## wurtzite GaN in P63mc, pair made of P substituting for N and Be in an interstitial position, charge +2, Cs symmetry, local vibrational mode: the 4th highest of 6, in a phonon gap
r2SCAN results
angle of the motion from the c axis (for the defect's Be): 9 degrees